Q: What does r2SCAN+rVV10 give for a neutral vacancy on the manganese sublattice (site 1 of 2) in ZnMn2SnO6 (R3) (40-atom simulation cell)?
A: The net spin magnetization integrated over the cell is 25 μB and the largest single-site spin moment (m_max) is 3.910 μB.

Task: estimate the DFT-PBEsol result for Pt3In8Ga (Pm-3m).
Answer: DOS near EF (about ±0.4 eV) 0.337 states/eV per atom

Q: What does DFT-r2SCAN give for Sr2Mg2GaSn (Pmc21)?
A: The crystal density is 4.012 g cm⁻³, the average nearest-neighbor distance is 3.071 angstrom, the a-axis lattice constant is 4.800 angstrom, the b-axis length is 8.769 angstrom, the unit-cell edge length c is 8.109 angstrom and the average distance from Sn to its 9 nearest neighbors is 3.251 angstrom.

Task: estimate the r2SCAN+SOC result for a (010)-oriented surface of Nb2WMo3 (Cmmm) (d_slab = 13.5 Å).
Answer: work function φ 4.53 eV

Q: What does N12-SX give for Mg2La (P63/mmc)?
A: The DOS near EF (about ±0.4 eV) is 0.799 states/eV per atom.

Task: estimate the r2SCAN+D3(BJ) result for a two-dimensional (2D) nanosheet of Pt3TeS4Se (R3) (layer count 1) (remark: doubtful).
Answer: electron affinity (EA) 3.97 eV

Task: estimate the DFT-r2SCAN result for Pb4SnS5 (C2/m) (remark: doubtful).
Answer: hole eff. mass (directional harmonic avg.) 0.122 m_0

Q: What does r2SCAN+SOC give for barium-site cesium in Ba2HfTaO6 (Fm-3m) (1 out of 8)?
A: The substitution energy is 1.46 eV.

Task: estimate the PET-OMAD-S (machine-learned potential) result for Zr substituting for Ca in CaYAu2Ga4 (Amm2) (1 in 4).
Answer: substitution energy 0.44 eV

Q: What does DFT-r2SCAN give for a neutral vacancy on the lanthanum sublattice in LaPtSi2 (Cmcm) (32-atom simulation cell)?
A: The DOS near EF (about ±0.4 eV) is 0.386 states/eV per atom.

Task: estimate the SevenNet-l3i5 (machine-learned potential) result for Y2IrNiAl (Imm2).
Answer: E_f -0.77 eV atom⁻¹

Task: estimate the SevenNet-l3i5 (machine-learned potential) result for BeHg4Te5 (I-4).
Answer: cell volume per atom 33.6 Å³/atom

Q: What does r2SCAN+SOC give for Sn6AsTe3S2 (C2/m)?
A: The calculated band gap Eg is 0.00 eV.

Task: estimate the DFT-PBEsol result for a neutral vacancy on the aluminum sublattice (8-fold site) in RuCu2Al3 (P4/mmm) (24-atom simulation cell) (remark: doubtful).
Answer: DOS near EF (about ±0.4 eV) 0.295 states/eV per atom

Q: What does DFT-HSE06 give for neutral interstitial magnesium in MgTlO6I (P312) (27-atom host supercell, chemical potentials taken from the elemental phases) (remark: doubtful: it includes the strain energy of another functional's geometry)?
A: The energy of formation is -2.38 eV.

Task: estimate the DFT-r2SCAN result for a (100)-oriented surface of LaCo2P2 (P4/nmm) (d_slab = 4.0 Å) (remark: doubtful).
Answer: net magnetization 0.14 μB per atom

Q: What does DFT-HSE06 give for BaSrCa4P2Sb2 (I4mm)?
A: The cell volume per atom is 36.8 Å³/atom.

Task: estimate the DFT-HSE06 result for W2S2SeTe (P3m1) (remark: doubtful).
Answer: calculated width of the largest electronic gap close to EF 0.354 eV

Task: estimate the MVS result for a (100)-oriented surface of Cr3Al4 (I4/mmm) (d_slab = 7.5 Å) (remark: doubtful).
Answer: net magnetization 0.71 μB per atom

Task: estimate the DFT-PBEsol result for HgZn2STeSe (Cm).
Answer: cell volume per atom 25.1 Å³/atom

Task: estimate the DFT-r2SCAN result for a (11-20)-oriented surface of Ag2PdSn (P-6m2) (d_slab = 9.0 Å).
Answer: DOS near EF (about ±0.2 eV) 0.474 states/eV per atom

Q: What does MACE-MPA-0 (machine-learned potential) give for Hf5Te6Se2 (C2/m)?
A: The GH is 17.14 GPa, the Young's modulus (Voigt–Reuss–Hill average) is 45.82 GPa, the highest Γ-point phonon frequency of the simulation cell is 193.3 cm⁻¹, the mixing energy relative to Hf5Te8 and Hf5Se8 in the C2/m structure is 4.737 meV atom⁻¹, the VRH Poisson's ratio is 0.337 and the polycrystalline longitudinal elastic wave velocity vl is 2.911 km/s.

Task: estimate the HISS+SOC result for a (100)-oriented surface of LaCoN3 (P-1) (d_slab = 16.2 Å).
Answer: calculated band gap Eg 1.97 eV

Task: estimate the DFT-PBEsol result for a (110)-oriented surface of InGaAsSb (P4mm) (d_slab = 13.4 Å).
Answer: surface energy γ 0.30 J m-2

Task: estimate the DFT-HSE06 result for Hf2CSi (P63/mmc).
Answer: DOS near EF (about ±0.4 eV) 0.293 states/eV per atom

Task: estimate the DFT-PBEsol result for a (010)-oriented surface of ZrMnGe (Pnma) (d_slab = 5.6 Å).
Answer: surface energy γ 2.27 J m-2

Q: What does DFT-PBEsol give for a neutral vacancy on the cadmium sublattice (site 2 of 2) in Cd2HgS3 (P3m1) (24-atom host supercell, chemical potentials taken from the elemental phases)?
A: The energy of formation is 3.70 eV.

Task: estimate the vdW-DF2 result for Ca4Nb4SnGe3 (Amm2) (remark: doubtful: it includes the strain energy of another functional's geometry).
Answer: E_f -0.34 eV atom⁻¹

Q: What does HISS give for a (11-20)-oriented surface of CdHg3S2Te2 (R3m) (d_slab = 6.6 Å)?
A: The calculated direct gap Eg,dir is 1.946 eV.

Q: What does r2SCAN+D3(BJ)-ATM give for a (010)-oriented surface of Ag2InSe2S (Cc) (d_slab = 18.7 Å)?
A: The work function φ is 5.96 eV.

Task: estimate the DFT-PBEsol result for a neutral vacancy on the titanium sublattice (site 2 of 2) in Ti2Co2Ni2GaAl (P-4m2) (32-atom simulation cell).
Answer: DOS near EF (about ±0.4 eV) 0.839 states/eV per atom, spin polarization near the Fermi level 0.10 %, net spin magnetization integrated over the cell 2.715 μB and largest single-site spin moment (m_max) 0.250 μB

Task: estimate the DFT-PBEsol result for a neutral N vacancy (site 1 of 4) in GaAl7N4P4 (Cm) (48-atom cell) (remark: doubtful: the moment doesn't fit the electron count, so bands are partly filled on this k-mesh).
Answer: net spin magnetization integrated over the cell 0.813 μB and largest single-site spin moment (m_max) 0.036 μB